Simulation summary

We ran r²SCAN on Ir3Si (I4/mcm) and found that its rms Fermi velocity is 2.35 10⁵ m/s, its plasma frequency along the a axis is 2.44 eV, its ω_p (E ∥ b) is 2.44 eV and its c-axis plasma energy ħω_p is 2.82 eV.

When Li2BaMg2Ge2 (R-3m) is calculated with GGA-PBEsol, the electron-phonon resistivity at 300 K is 70 μΩ·cm.